Compound	Space group	Theory	Width of the energy range where the principal components of Re ε differ in sign [eV]	Mean interband ε″ (800–2500 nm)
CdCu2Nd2	#65	r2SCAN	0.00	42
Ga2NiSr2Zn	#72	r2SCAN	0.00	26
Y2Cu2SnSi	P-6m2	r2SCAN	0.19	30
Bi5S2Se5	#12	r2SCAN+rVV10	0.16	7.9
AlRh4Sc3	#166	r2SCAN	0.00	51
Ag2Ga2Sn	#12	r2SCAN	0.00	40
GaSc2Zn5	#63	r2SCAN	0.00	45
Ag5InMg6	#71	r2SCAN	0.00	33
Bi2PdSn6	#189	r2SCAN+rVV10	0.00	89
ordered SrIn0.8Ga0.2	#123	r2SCAN	0.00	16
ScZn2Ge2	Cmcm	r2SCAN	0.00	47
AgIn3Y	#107	r2SCAN	0.00	39
InSb3Sn2	#139	r2SCAN+rVV10	0.00	53
NiSn8Sr2	#123	r2SCAN	0.00	82
RhSr4	#64	r2SCAN+rVV10	0.00	28
Ca4AuIn3	P4/mmm	r2SCAN	0.00	22
Au4Ba3Zn7	#12	r2SCAN	0.00	43
V7Al	Cmmm	r2SCAN	0.00	59
GaN2Sc4Sn	#187	r2SCAN	0.00	28
ordered ScSe0.5S0.5	#194	r2SCAN	0.00	32
Ru5Ta	#65	r2SCAN	0.00	75
BeI5Y4	#12	r2SCAN+rVV10	0.29	6.7
CuS2Sc6Se3	#12	r2SCAN	0.00	27
SrPt2SbAs	P4/nmm	r2SCAN	0.00	31